DFT results

GGA-PBEsol predicts that a neutral Pt-on-Fe antisite in Sc2FePt (Fm-3m) (32-atom cell) (remark: doubtful) has a density of states within about 0.4 eV of the Fermi level of 0.537 states/eV per atom, a spin polarisation near the Fermi level of 11.70 %, a net spin moment of the cell of 1.686 μB and a largest spin moment on one atom of 0.666 μB. PET-MAD-S 1.6 (machine-learned potential) predicts that LaYZn2In2 (P-3m1) has an elastic constant C44 of 45.72 GPa, a Poisson's ratio (Hill average) of 0.229, a longitudinal speed of sound in a polycrystal of 4.262 km/s, a transverse speed of sound in a polycrystal of 2.528 km/s and an elastic Debye temperature of 288.9 K. mTASK predicts that a (100) slab of Y₃Rh (Pnma) (thickness t = 10.6 Å) has a density of states within about 0.2 eV of the Fermi level of 1.093 states/eV per atom. r²SCAN gives Ba₃Pd₃GaSi₂Ge₆ (Fmm2) a volume of 21 Å³ per atom. N12-SX predicts that a (100) slab of PtGeS (Pca2₁) (thickness t = 11.7 Å) has an electron affinity of 4.5 eV. r²SCAN predicts that V₄Fe₅Al (P4/mmm) (remark: doubtful) has a formation energy of -0.1 eV per atom. r2SCAN+rVV10 predicts that the S_Se defect (3-fold site) in Sb₈Se₃ (C2/m) (1 out of 9) (remark: doubtful: it includes the strain energy of another functional's geometry) has a substitution energy of 0.0 eV. DFT-LDA gives a (100) slab of SrIn₈ (I4/mmm) (thickness t = 4.9 Å) (remark: doubtful) a density of states within about 0.2 eV of the Fermi level of 0.881 states/eV per atom.